[DFT (r2SCAN)] ThPtIn (P-62m), (10-10) surface, ending in Th over Pt: tensile surface stress averaged over directions = 1.7 N/m
[r²SCAN+U] MgCr2O4 (Cmcm), (001) surface, ending in MgO over O, from the bulk band edges: ionization potential = 6.0 eV
[hybrid DFT (HSE06)] MgAlCrO4 (Imma), (013) surface, ending in half a plane of Cr over 2 O, from the bulk band edges: ionization potential = 6.8 eV
[r²SCAN+rVV10 with HSE06 band edges] CsTmZnSe3 (Cmcm), Se vacancy, site 8f at 0 0.38 0.56 (remark: further charges may be stable; 4f levels left out): transition level above valence band (+2/+1) = 1.07 eV, transition level below conduction band (+2/+1) = 2.00 eV, transition level above valence band (+1/0) = 1.19 eV, transition level below conduction band (+1/0) = 1.88 eV
[r²SCAN+rVV10] (0001)-oriented trigonal ordered HgSe0.5S0.5 surface (P3m1), top layer Hg, then S: work function = 3.5 eV
[r²SCAN+U] monoclinic V3O5 (P2/c), neutral Vac_O center, Wyckoff position 4g (0.42, 0.15, 0.86), O-rich limit: change of net moment = 2 μB
[DFT (r2SCAN)] (10-11)-oriented rhombohedral RbYO2 surface (R-3m), top layer a half layer of Rb, then O: surface energy = 0.8 J/m²
[hybrid DFT (HSE06)] (01-1)-oriented triclinic H5As3O10 surface (P-1), top layer a half layer of H, then H and O, from the bulk band edges: ionization potential = 8.7 eV
[DFT (r2SCAN)] (101)-oriented tetragonal Sr2Cu2ZnO2S2 surface (I4/mmm), top layer S, then Cu, from the bulk band edges: electron affinity = 2.5 eV
[DFT (r2SCAN)] Ca4FeN4 (Ibca), (101) surface, ending in half a plane of N over CaN, from the bulk band edges: ionization potential = 3.2 eV
[hybrid DFT (HSE06)] tetragonal AgCd2AlO4 (I-42m), Ag_Cd center (remark: further charges may be stable): transition level above valence band (+1/0) = 0.07 eV, transition level below conduction band (+1/0) = 1.29 eV, transition level above valence band (0/-1) = 0.70 eV, transition level below conduction band (0/-1) = 0.66 eV
[r²SCAN with HSE06 band edges] open-framework Si (Si24) (Cmcm), interstitial H, in the growth that favours it most: formation energy with Fermi level in mid gap = 1.90 eV